compound  space group  functional  remark  result
CoPtAl2  P4/mmm, #123  r2SCAN  doubtful: the cell and its end members may not have kept one structure  CoAl–PtAl mixing energy (Pm-3m endmembers as reference) 10.41 meV per atom
Co3PtAl4  Im-3m, #229  PBEsol  -  CoAl–PtAl mixing energy (Pm-3m endmembers as reference) 35.28 meV per atom; ν_VRH 0.315; longitudinal acoustic velocity (polycrystalline average) 6.031 km/s; shear sound speed (polycrystalline) 3.136 km/s; Debye temperature derived from elastic moduli 454.5 K